DFT results

AsSeS in No. 12 by vdW-DF-cx => mean atomic volume 22 Å³/atom